At the HISS level, TaPt9Ga2 in P4/mmm shows a N(E) within ~0.4 eV of E_F of 0.315 states/eV per atom.

At the DFT (r2SCAN) level, Ge(Si)^0 (site 1 of 5) in ordered RuGe0.125Si0.875 in P4/mmm (calculated in a cell of 32 atoms) shows a N(E) within ~0.4 eV of E_F of 0.154 states/eV per atom.

According to r²SCAN+rVV10, Co1 Ge1 O3(001) in C2/c (7.4 Å slab) has a net spin moment of 0.60 Bohr magnetons per atom.

According to r²SCAN+D3(BJ), Sn(i)^0 in Hf2 Se5 Sn1 Te1 in Cm (27-atom supercell, referenced to the pure elements) has a defect formation energy of 0.18 eV.